Simulation summary

SOGGA predicts that Ga substituting for Au (11-fold site) in CoAu2In2 (P3m1) (1 in 12) (remark: doubtful) has a spin polarization around the Fermi energy of -49.38 % and a net spin magnetization integrated over the cell of 6.469 Bohr magnetons.